Calculated properties

W [Im-3m], interstitial N, under 1 bar each of NH3 and H2, if no compound forms; r²SCAN (remark: this method missed its lab check on heats of solution); log10 of the nitrogen solubility (atoms per host atom) at 100 °C -27.6; log10 of the nitrogen solubility (atoms per host atom) at 400 °C -14.5; log10 of the nitrogen solubility (atoms per host atom) at 800 °C -8.2
V [Im-3m], interstitial N, under 1 bar each of NH3 and H2, if no compound forms; PBEsol on rescaled r2SCAN geometries (remark: the same calculation in r2SCAN missed its lab check on heats of solution; run without spin, though r2SCAN would give the crystal moments; beyond the dilute limit, so only a formal value); log10 of the nitrogen solubility (atoms per host atom) at 100 °C 32.9; log10 of the nitrogen solubility (atoms per host atom) at 400 °C 18.9; log10 of the nitrogen solubility (atoms per host atom) at 800 °C 12.7